Computed values

Within HSE06, Zn_In + H near the a-Al2O3/bixbyite-In2O3(001) interface (distance to interface 1: 3.9 Å, bixbyite In2O3 side) (remark: one site in one model; this method missed its lab check) is found to have an isotropic O-17 hyperfine coupling of the atom with the most spin (charge state +1) of -45.4 MHz.

Within PBEsol ΔSCF on r²SCAN geometries, nitrogen at the oxygen position complexed with an interstitial hydrogen atom (N_O–H_i) in MgO (Fm-3m, no. 225) (charge 0, atom: Mg with 1 H at 1.86 Å, 5 O at 2.02 to 2.16 Å and 1 N at 2.21 Å, 1.9 Å from the defect) (remark: such values missed their lab check, which had only other elements; the frozen core may make Mg's shifts 10 to 20% too large) is found to have a core-level Mg 2p binding-energy shift (relative to the perfect crystal) of -0.01 eV.

An O atom (neighbours In at 2.10 Å (which has 5 O), In at 2.10 Å (5 O), In at 2.10 Å (5 O); 3.16 Å from the defect) at an O vacancy (charge +2; the missing O was bonded to 3 In; nearest metals In at 2.1 Å, In at 2.1 Å, In at 2.3 Å, In at 3.5 Å and In at 3.6 Å) in amorphous In2O3 was studied in r2SCAN (remark: not checked against measurements; a learned potential made the glass; includes a lasting rearrangement of the glass; without the cell's charged background, about 0.2 eV higher per unit of positive charge; with the core hole its sign may differ), where its initial-state O 1s binding-energy shift (relative to its element's mean in the defect-free film) equals 0.35 eV and its initial-state O 1s binding-energy shift (relative to the same atom without the defect) equals 0.51 eV.

monoclinic (P21/c) HfO2 with La on 6.25% of cation sites and F on 3.12% of anion sites (stress-free, Hf30La2O62F2 SQS supercell, one configuration) was studied in r²SCAN+rVV10, where its effective coordination number of La equals 6.7, its mean bond length of La equals 2.348 Å, its effective coordination number of Hf equals 6.7, its mean bond length of Hf equals 2.128 Å, its effective coordination number of O equals 3.4 and its mean bond length of O equals 2.135 Å.

Within r²SCAN-D4//ωB97X-D3(BJ), the electron-induced loss of a singly charged hydrogen cation from gas-phase CF3CH2OCF2CHF2 leaving neutral CHF2CF2OCHCF3 and 2 free electrons (parent molecule: 1,1,2,2-tetrafluoroethyl 2,2,2-trifluoroethyl ether) is found to have a thermochemical threshold energy at 0 K of 17.61 eV.

Copper at the titanium position (CuTi) in TiB2 (P6/mmm, no. 191) (rich conditions defined by equilibrium with the elemental solids or by vacancy formation energies falling to zero, other intermetallic or compound phases disregarded) was studied in RPBE on r²SCAN geometries (remark: not checked against measurements; may not be converged with the cell's size), where its solution energy (Ti-rich, Cu from bulk Cu) equals 4.86 eV and its solution energy (B-rich, Cu from bulk Cu) equals 1.76 eV.

An In atom (neighbours O at 2.06, 2.12, 2.15, 2.29, 2.31 and 2.45 Å; nearest metal Zn at 2.93 Å; 3.43 Å from the defect) at interstitial H (charge +1; as a hydroxyl; nearest metals Zn at 2.5 Å, Ga at 2.6 Å, In at 2.6 Å, Zn at 2.9 Å and In at 3.1 Å) in melt-quenched amorphous InGaZnO4 (quench rate 270 K/ps) was studied in HSE06 on r²SCAN geometries (remark: such values missed their lab check, which had only other elements; a learned potential made the glass), where its quadrupole coupling C_Q of ¹¹⁵In equals 325 MHz and its field-gradient asymmetry η equals 0.86.

Sn on Ga's site with added F near the interface of amorphous Al2O3 on amorphous InGaZnO4 (0.6 Å into the amorphous InGaZnO4 from interface 1) was studied in HSE06 (remark: one site in one model; includes a wider rearrangement of the stack; not checked against measurements), where its binding energy (positive if bound) relative to interstitial F 6.3 Å into the amorphous InGaZnO4 (Fermi level at the VBM of amorphous InGaZnO4) equals -1.51 eV and its binding energy (positive if bound) relative to interstitial F 6.3 Å into the amorphous InGaZnO4 (Fermi level at the CBM of amorphous InGaZnO4) equals -0.90 eV.

the aqueous-phase ligand exchange between [B(OH)3] and H2O2 yielding [B(HO2)(OH)2] + H2O (ligand, in any protonation state: peroxide) was studied in ωB97M-V/SMD//B3LYP-D4 with 12 explicit outer waters (remark: not checked against measurements, and ωB97M-V/SMD's mean absolute error on binding constants is 1.8 log units), where its log10 of the equilibrium constant at 25 °C equals 0.2 and its standard Gibbs energy of reaction at 25 °C equals -1.4 kJ/mol.

the reaction CH3C(O)CC(CH3)O* → CH3C(O)CC(CH2)O* + H* on Ir(211) was studied in r²SCAN+rVV10//rev-vdW-DF2 (remark: the same calculation in rev-vdW-DF2 missed its lab check; the barrier may be too low, as DFT didn't follow the whole path), where its activation barrier from the adsorbed reactant equals 0.89 eV.

Within detailed balance with unit sticking on optB88-vdW//rev-vdW-DF2, adsorbed SiH3OC(CH3)(CHC(CH3)(O)) on Cu(111) (remark: the same calculation in rev-vdW-DF2 missed its lab check on binding energies; a lower, chelated state may have been missed; some starts fell apart, so it may be short-lived) is found to have a log10 of the desorption rate constant in s⁻¹ (200 °C) of 9.7, a log10 of the desorption rate constant in s⁻¹ (300 °C) of 11.1 and a log10 of the desorption rate constant in s⁻¹ (400 °C) of 11.9.

a free-standing (-201) film of 6 cation layers cut from β (C2/m) Ga2O3 (indexed on a 12.2 × 3.0 × 5.8 Å cell, 2×1 cell, with 2 H2O taken up on each face per 45 Å² cell) was studied in r²SCAN+rVV10 (remark: not checked against measurements), where its change from the bulk in the spacing between cation layers 1 and 2 (counted from the surface, mean of both faces) equals 3.5 %, its change from the bulk in the spacing between cation layers 2 and 3 (counted from the surface, mean of both faces) equals -0.7 % and its change from the bulk in the spacing between cation layers 3 and 4 (counted from the surface, mean of both faces) equals 0.9 %.

nitrogen substituting for oxygen in amorphous indium gallium zinc oxide (In:Ga:Zn = 1:2:1) (O site, pre-defect bonds 1.85/1.86 Å to Ga and 2.22 Å to In, EF = EC, vs. ½N2 and ½O2) was studied in HISS (remark: a learned potential made the glass; not checked against measurements, and a related check on crystals missed; one site in one model; includes a lasting rearrangement of the glass), where its formation energy (charge +1) equals 6.44 eV and its formation energy (charge -1) equals 3.50 eV.

the transition state for formation of Ta(SiHCl2)Br4 and HBr from TaBr5 and SiH2Cl2 by homogeneous vapor-phase silylation (singlet pathway) was studied in ωB97X-D3(BJ), where its H-Br distance (forming bond) equals 1.52 Å and its H-Br Mayer bond order (forming bond) equals 0.67.

Within HSE06, nickel at the silicon position (NiSi) in zinc-blende Si0.5Ge0.5 (F-43m, no. 216) (chemically ordered alloy, total spin moment of 1 μ_B in the -1 charge state and 2 μ_B in the -2 charge state) (remark: the spin is unsure; such barriers missed their lab check, and real ones can be far lower) is found to have a classical capture barrier from the configuration-coordinate curves (electron capture at charge -1) of 0.27 eV, a Marcus capture barrier (electron capture at charge -1) of 0.23 eV and a Marcus capture barrier (hole capture at charge -2) of 0.73 eV.

an unsupported (010) nanosheet comprising 6 cationic layers of antipolar Pbca-ZrO2 (indexed with a = 10.1 Å, b = 5.3 Å, c = 5.1 Å, coverage of 5 H2O per 51 Å² on each surface) was studied in PBEsol on r²SCAN+rVV10 geometries (remark: the same calculation in r2SCAN+rVV10 missed its lab check), where its surface energy (mean of both faces, relative to the crystal and free H2O at 0 K) equals -0.31 J/m² and its energy change from the bare film (per H2O taken up, negative if favorable) equals -1.202 eV.

gaseous PtBr2⁻ (doublet, anion of: platinum dibromide) was studied in ωB97X-D3(BJ), where its Pt-Br distance (center to ligand) equals 2.386 Å and its Br-Pt-Br angle equals 180 degrees.

Within r²SCAN+rVV10, a rock-salt MgO supercell with 8 of its 16 Mg atoms replaced by Be (SG P1, 1 SQS cell, unstressed, pc axes a ≤ b ≤ c) (remark: this method missed its lab check; the rock-salt cell is probably only metastable) is found to have a soft-mode frequency along a of 79 cm-1, a soft-mode frequency along b of 79 cm-1, a soft-mode frequency along c of 79 cm-1, a soft-mode share of the ionic permittivity along a of 0.32, a soft-mode share of the ionic permittivity along b of 0.28 and a soft-mode share of the ionic permittivity along c of 0.33.

Within B2GP-PLYP-D3(BJ)//ωB97X-D3(BJ), dissociative electron ionisation of an isolated TeF6 molecule into TeF5⁺, atomic fluorine and 2 outgoing electrons (remark: not checked against measurements) is found to have a thermochemical threshold energy at 0 K of 14.92 eV.

Within a collision-limit estimate on r²SCAN-D4//PBE0-D3(BJ), the gas-phase reaction Bi(OH)2 → Bi(OH) + OH (remark: not checked against measurements) is found to have a log10 of an upper bound on the high-pressure rate constant in s⁻¹ (200 °C) of -11.6, a log10 of an upper bound on the high-pressure rate constant in s⁻¹ (300 °C) of -6.7 and a log10 of an upper bound on the high-pressure rate constant in s⁻¹ (400 °C) of -3.2.

Within r²SCAN-D4//ωB97X-D3(BJ), dissociative electron ionisation of an isolated CHF2I molecule into CHFI⁺, atomic fluorine and 2 outgoing electrons is found to have a thermochemical threshold energy at 0 K of 13.02 eV.

Within a mean-field microkinetic model on r²SCAN+rVV10//rev-vdW-DF2 (worse than guessing on published processes), ABC-type thermal Rh ALD on Rh(111) (A: Rh(acac)(CO)2, B: HI, C: H2) (doses: 10 Pa for 2 s then 100 Pa for 10 s then 100 Pa for 10 s, with 5 s purges, acac: acetylacetonate) (remark: this model missed its lab check; the model has no sink for the precursor's carbon, so any that stays limits growth; saturation is unsure, as dense layers rebuild the surface; the slab's lower magnetic state isn't used; self-limited growth) is found to have a net Rh growth per cycle (200 °C) of 2.9 atoms/nm² and a net Rh growth per cycle (300 °C) of 4.8 atoms/nm².

Within LC-ωPBE-D3(BJ)/SMD//B3LYP-D4 with no outer waters, the aqueous conversion of [Ni(NH2OH)(H2O)5]²⁺ (octahedral, triplet, ligand bound by 1 amine N, protonated at O on N) to [Ni(NH2OH)(H2O)5]²⁺ (octahedral, triplet, ligand bound by 1 O on N, protonated at amine N) (ligand, in any protonation state: hydroxylamine) (remark: not checked against measurements) is found to have a standard Gibbs energy change at 25 °C of 8.4 kJ/mol.

interstitial H near the interface of amorphous Al2O3 on β-Ga2O3(-201) (distance to interface 2 = 1.2 Å, in a-Al2O3, CN(O) = 1 at q = +1, CN(Ga) = 1 at q = -1) was studied in HSE06 (remark: one site in one model; this method missed its lab check; includes rebonding), where its mass-weighted displacement ΔQ between the charge states (+1/-1) equals 6.3 amu^½ Å.